Simulation summary

An N atom (bonded to 2 H and C, and to Cu of the surface) of intact adsorbed (3-aminopropyl)triethoxysilane on adsorbate-free Cu(111) (adsorption density 0.67 nm⁻²) was studied in RPBE ΔSCF on r2SCAN+rVV10 geometries (remark: its lab check passed, but had no case like this), where its BE(N 1s) relative to the Fermi edge with single-line experimental calibration equals 399.73 eV. A surface N atom (bonded to 3 Ga, and to C of the adsorbate; 0.1 Å below the adsorbate-free surface's top heavy atom) beside intact adsorbed HCOOH on bare GaN(10-10) (coverage 1.01 per nm²) was studied in HSE06 ΔSCF on r2SCAN+rVV10 geometries (remark: its lab check passed, but had no case like this; at best metastable, as a reacted form is lower), where its binding energy E$_b$ of the nitrogen 1s level with respect to the vacuum level of the surface without adsorbates (calibrated to one measured line) equals 402.02 eV and its E$_B$(N 1s) − E$_B$(substrate N 1s) equals 0.23 eV. Within r2SCAN ΔSCF, an N atom (bonded to 5 Ti at 2.09 to 2.27 Å and 1 La at 2.87 Å; bonded to the added La; in the electrode's outer plane) at La on Hf's site (2.8 Å into the monoclinic HfO2(010) from the electrode's outer plane) in a stack of TiN(001)/m-HfO$_2$(010)/TiN(001) stack with 3.7 extra O atoms per nm² (remark: atoms' shifts narrowly missed their lab check; one small model of the interface) is found to have a N 1s CEBE (zero at E$_F$, scale calibrated to one measured line) of 396.65 eV and a N 1s BE shift vs. the mean BE inside the defect-free electrode of -0.52 eV. Within HSE06 ΔSCF on r2SCAN+rVV10 geometries, an N atom (bonded to C and W, and to Mg of the surface) of intact adsorbed W(NtBu)2(NMe2)2 on pristine MgO(100) (adsorption density 0.57 nm⁻²) (remark: its lab check passed, but had no case like this) is found to have a binding energy E$_b$ of the nitrogen 1s level with respect to the vacuum level of the surface without adsorbates (calibrated to one measured line) of 402.02 eV. Within PBEsol ΔSCF on r2SCAN+rVV10 geometries, an N atom (in C8H20N2OTa; bonded to C and Ta; accepting an H bond from O) of the adsorbed product of the step O-Ta(NtBu)(NEt2)2* + H2O → O-Ta(NtBu)(NEt2)(OH)* + HNEt2 (earlier: Ta(NtBu)(NEt2)3 binds at O-H and loses NEt2 as HNEt2) on (0001) face of hexagonal-phase La$_2$O$_3$ after hydroxylation, with OH at an areal density of 10.0 nm⁻² (adsorption density 0.83 nm⁻²) (remark: its lab check passed, but had no case like this; one of several forms of this termination; the surface is metastable, as it has a lower form; the product may have lower forms; a little less sure, as it converged slowly) is found to have a binding energy E$_b$ of the nitrogen 1s level with respect to the vacuum level of the surface without adsorbates (calibrated to one measured line) of 400.07 eV. Within RPBE ΔSCF on r2SCAN+rVV10 geometries, an N atom (bonded to 2 C and Mo, and to Ru of the surface) of intact adsorbed Mo(NtBu)2(NMe2)2 on adsorbate-free Ru(0001) (adsorption density 0.63 nm⁻²) (remark: its lab check passed, but had no case like this; partly dissociated, with a bond stretched by over 18%) is found to have a BE(N 1s) relative to the Fermi edge with single-line experimental calibration of 397.94 eV. Within HSE06 ΔSCF on r2SCAN+rVV10 geometries, a surface N atom (bonded to 2 Si, and to C and Mo of the adsorbate; 0.3 Å below the adsorbate-free surface's top heavy atom) beside reacted Mo(CO)6 (split into C5MoO5 (on N and Si) and CO (on N and Si)) on bare β-Si3N4(0001) (coverage 0.67 per nm²) (remark: its lab check passed, but had no case like this; the surface is metastable, as it has a lower form; other products may be lower) is found to have a binding energy E$_b$ of the nitrogen 1s level with respect to the vacuum level of the surface without adsorbates (calibrated to one measured line) of 404.23 eV and an E$_B$(N 1s) − E$_B$(substrate N 1s) of 1.57 eV. An N atom (in NH; bonded to H, and to 3 Pt of the surface) of the adsorbed product of the step NH2* → NH* + H* (earlier: NH2 is adsorbed alone) on adsorbate-free Pt(111) (adsorption density 0.94 nm⁻²) was studied in r2SCAN ΔSCF on r2SCAN+rVV10 geometries (remark: the program warned about the relaxation's electronic state; the product may have lower forms), where its BE(N 1s) relative to the Fermi edge with single-line experimental calibration equals 398.04 eV.